First-principles data

1. tetragonal strontium bromide (SrBr₂) (#136), on the lattice of CaBr2: AM05 calculated Eg 4.80 eV